PtAl3 [No. 187]; vdW-DF2 (remark: doubtful); N(E) within ~0.2 eV of E_F 0.391 states/eV per atom
breithauptite (nickel antimonide); r2SCAN+rVV10; N(E) within ~0.2 eV of E_F 0.446 states/eV per atom; average Fermi velocity 6.712 10⁵ m/s